compound  system  functional  remark  result
hydroxylated monoclinic HfO2 (-111) facet with 2.3 terminal OH and 2.3 μ-OH groups per nm²  F atom (bonded to C, and to Hf of the surface) of intact adsorbed CH2F2, surface concentration Γ = 0.76 nm⁻²  HSE06 ΔSCF on r2SCAN+rVV10 geometries  its lab check passed, but had no case like this  F 1s core-level binding energy (CLBE, from the surface's pre-adsorption vacuum level, aligned to one measured peak) 692.98 eV
clean β-Ga2O3(010) surface  F atom (bonded to 2 Ga of the surface; one of 3 alike) of reacted NF3 (split into NO (with O from the slab, with no bond to the surface) and 3 × F (on Ga)), surface concentration Γ = 0.73 nm⁻²  HSE06 ΔSCF on r2SCAN+rVV10 geometries  its lab check passed, but had no case like this; the surface is metastable, as it has a lower form; other products may be lower  F 1s core-level binding energy (CLBE, from the surface's pre-adsorption vacuum level, aligned to one measured peak) 691.13 eV
clean Al(111)  F atom (bonded to Al of the surface; one of 2 alike) of reacted F2 (split into 2 × F (on Al)), surface concentration Γ = 0.91 nm⁻²  r2SCAN ΔSCF on r2SCAN+rVV10 geometries  its lab check passed, but had no case like this; other products may be lower  EB(F 1s) (EF = 0, calibrated to one experimental line) 683.79 eV
bare β-Si3N4(0001)  F atom (bonded to C, and to Si of the surface) of intact adsorbed octafluorocyclobutane, coverage 0.67 per nm²  HSE06 ΔSCF on r2SCAN+rVV10 geometries  its lab check passed, but had no case like this; the surface is metastable, as it has a lower form; at best metastable, as a reacted form is lower  F 1s core-level binding energy (CLBE, from the surface's pre-adsorption vacuum level, aligned to one measured peak) 694.86 eV
bare anatase TiO2(101)  F atom (bonded to Ti of the surface; F-surface Ti 1.81 Å) of reacted NF3 (split into NO (with O from the slab, with no bond to the surface) and 3 × F (on Ti)), coverage 0.86 per nm²  PBEsol ΔSCF on r2SCAN+rVV10 geometries  its lab check passed, but had no case like this; other products may be lower  F 1s core-level binding energy (CLBE, from the surface's pre-adsorption vacuum level, aligned to one measured peak) 689.47 eV
Si4O5N2 layer on the (001) surface of silicon  added F atom (bonded to 1 Si at 1.66 Å; 0.6 Å into the Si from the interface) at a regular Si-Si bond with added F (charge +1; 0.9 Å into the Si from the interface) in a stack  PBEsol ΔSCF on HSE06 geometries  atoms' shifts narrowly missed their lab check; one small model of the interface  F 1s BE (vs. Si VBM, calibrated to one measured peak) 686.58 eV
H-terminated Si0.5Ge0.5(100)-(2×1) (one H per dimer atom)  F atom (in F3S; bonded to S; F-S 1.75 Å; one of 2 alike) of reacted SF4 (split into F3S (on Ge) and F (on Si)), surface concentration Γ = 0.82 nm⁻²  HSE06 ΔSCF on r2SCAN+rVV10 geometries  its lab check passed, but had no case like this; one random arrangement of the alloy; other products may be lower  F 1s core-level binding energy (CLBE, from the surface's pre-adsorption vacuum level, aligned to one measured peak) 688.64 eV
a-SiO2 between two TiN(001) contacts (1.7 extra O/nm²)  added F atom (bonded to 1 Si at 1.65 Å and 1 Ti at 2.21 Å with an angle of 128°; 2.0 Å into the amorphous SiO2 from the electrode's outer plane) at F on O's site (2.0 Å into the amorphous SiO2 from the electrode's outer plane) in a stack  PBEsol ΔSCF on r2SCAN geometries  atoms' shifts narrowly missed their lab check; one small model of the interface; the oxide's binding energies are probably too high  F 1s core-electron binding energy (CEBE) from the Fermi level, with one-line calibration to experiment 686.98 eV
amorphous HfO2 film on a monolayer of WSe2  added F atom (bonded to 3 W at 2.17 to 2.22 Å; 2.3 Å into the monolayer WSe2 from the interface) at a Se vacancy with added 2 F (charge 0; 1.3 Å into the monolayer WSe2 from the interface) in a stack  r2SCAN ΔSCF on HSE06+D3(BJ) geometries  atoms' shifts narrowly missed their lab check; one small model of the interface  F 1s binding energy referenced to the valence band maximum of monolayer WSe2, single-line calibrated 685.72 eV
stack of ZrO2 (monoclinic, (010) orientation) between TiN(001) electrodes with its oxygen content raised by 5.5 atoms/nm²  added F atom (bonded to 1 Ti at 2.05 Å and 1 Zr at 2.21 Å with an angle of 154°; 2.1 Å into the monoclinic ZrO2(010) from the electrode's outer plane) at interstitial F (2.1 Å into the monoclinic ZrO2(010) from the electrode's outer plane) in a stack  r2SCAN ΔSCF  atoms' shifts narrowly missed their lab check; one small model of the interface; includes a wider rearrangement of the stack; the oxide's binding energies are probably too high  F 1s core-electron binding energy (CEBE) from the Fermi level, with one-line calibration to experiment 684.26 eV
HfO2/SiO2 on Si0.5Ge0.5(001) strained to Si  added F atom (bonded to 1 Si at 1.60 Å; 0.9 Å into the amorphous SiO2 from the Si0.5Ge0.5/SiO2 interface at the channel's lower face) at a Si dangling bond (backed by one Ge, one O and one Si) with added F (charge 0; 0.2 Å into the amorphous SiO2 from the Si0.5Ge0.5/SiO2 interface at the channel's lower face) in a stack  r2SCAN ΔSCF on HSE06 geometries  atoms' shifts narrowly missed their lab check; one small model of the interface; the alloy is an ordered stand-in  F 1s core-level energy below the Si0.5Ge0.5 valence band maximum, with one-point calibration to experiment 686.16 eV
orthorhombic Hf0.5Zr0.5O2(100) film on an amorphous SiO2 substrate  added F atom (bonded to 1 Zr at 2.07 Å and 1 Hf at 2.17 Å with an angle of 123°; 0.7 Å into the orthorhombic Hf0.5Zr0.5O2 from the interface) at an O vacancy with added F (charge +1; 0.7 Å into the orthorhombic Hf0.5Zr0.5O2 from the interface) in a stack  r2SCAN ΔSCF on HSE06 geometries  atoms' shifts narrowly missed their lab check; one small model of the interface; the alloy is an ordered stand-in  core-level F 1s binding energy (from the valence band maximum of orthorhombic Hf0.5Zr0.5O2, calibrated to one measured line) 683.49 eV
F-terminated amorphous Al2O3 (7.2 F nm⁻²)  F atom (bonded to C; F-C 1.30 Å; one of 4 alike) of intact adsorbed hexafluorobutadiene, surface concentration Γ = 0.90 nm⁻²  PBEsol ΔSCF on r2SCAN+rVV10 geometries  its lab check passed, but had no case like this; one small patch, and a learned potential made the glass; the surface is metastable, as it has a lower form  F 1s core-level binding energy (CLBE, from the surface's pre-adsorption vacuum level, aligned to one measured peak) 694.74 eV
4H-SiC(0001), with one H on each top Si atom  F atom (in HF, which has no bond to the surface; bonded to H; donating an H bond to F) of reacted F2 (split into F (on Si) and HF (with H from the slab, with no bond to the surface)), coverage 1.02 per nm²  PBEsol ΔSCF on r2SCAN+rVV10 geometries  other products may be lower  F 1s core-level binding energy (CLBE, from the surface's pre-adsorption vacuum level, aligned to one measured peak) 691.44 eV
hydroxylated hexagonal La2O3(0001), with 10.0 OH per nm²  F atom (in F5W; bonded to W, and to La of the surface) of the adsorbed product of the step O-H* + WF6 → O-WF5* + HF, coverage 0.83 per nm²  r2SCAN ΔSCF on r2SCAN+rVV10 geometries  its lab check passed, but had no case like this; one of several forms of this termination; the surface is metastable, as it has a lower form; the product may have lower forms; a little less sure, as it converged slowly  F 1s core-level binding energy (CLBE, from the surface's pre-adsorption vacuum level, aligned to one measured peak) 687.69 eV
SiO2 on Si(110)  added F atom (bonded to 1 Si at 1.57 Å; 4.8 Å into the amorphous SiO2 from the interface) at a Si dangling bond (backed by three O) with added F (charge 0; 4.6 Å into the amorphous SiO2 from the interface) in a stack  r2SCAN ΔSCF on HSE06 geometries  atoms' shifts narrowly missed their lab check; one small model of the interface  F 1s BE (vs. Si VBM, calibrated to one measured peak) 686.44 eV